Calculations on Zr2As3PS12 (Pm) (+2.25% shear strain between [001] and [010]) with PBEsol yield an electron effective mass of 0.83 m0.